Q: What does PBEsol give for W replacing Si at a (110) twin boundary in NiSi (MnP-type) (segregant areal density 1.47 nm^-2) (remark: not checked against measurements)?
A: The segregation energy from the same sort of site in bulk NiSi (negative if bound) (most stable site) is -1.33 eV.